Calculated properties

Cu₂HgGeS₃Se (Cm) was studied in MACE-MPA-0 (machine-learned potential), where its formation energy per atom equals -0.28 eV per atom. The (110) surface plane of K₃BP₂ (C2/c) (thickness t = 6.2 Å) was studied in HSE06, where its average nearest-neighbor distance equals 2.435 angstrom, its height difference between the highest and lowest nuclei in the film equals 4.343 angstrom and its shortest interatomic contact equals 1.762 angstrom. Within PBEsol, a neutral zinc-on-iridium antisite (ZnIr) (next to 8 Ir and 4 Zn) in Ir₂CuZn (P4mm) (32-atom supercell, referenced to the pure elements) is found to have a ΔEf of 0.05 eV. Within r2SCAN, RaSrBr4 (R-3m) is found to have an a of 5.432 angstrom and a unit cell dimension c of 26.39 angstrom. ordered Sc₄Al₀.₅In₀.₅BiN₂ (Imm2) was studied in HSE06, where its average DOS within approximately ±0.4 eV of the Fermi level equals 0.390 states/eV per atom. Ag₇Al₃ (P1̄) was studied in PET-MAD-S 1.6 (machine-learned potential), where its lowest zone-centre optic mode frequency (negative when imaginary) equals 43.53 cm⁻¹. Within LDA, tin incorporated on the niobium sublattice (SnNb) in orthorhombic perovskite KNbO₃ (1/8 substitution) (remark: doubtful) is found to have a M_tot per cell of 0.030 Bohr magnetons and a highest spin moment of any atom of 0.002 Bohr magnetons. TiSi₃TaC₅ (P3m1) was studied in PBEsol, where its average DOS within approximately ±0.4 eV of the Fermi level equals 0.201 states/eV per atom.